clean (110) facet of GaAs, etch step *Ga + *AsH2 + HCl(g) → *Ga-Cl + AsH3(g) (HCl turning AsH2 into AsH3; once the site has reacted with 2 HCl), 1.35 nm² supercell
functional: r2SCAN+rVV10
remark: its k-points omit Γ, so the gap may be too wide
lowest unoccupied level of the slab (after the step, with any gaseous product gone, relative to vacuum): -4.72 eV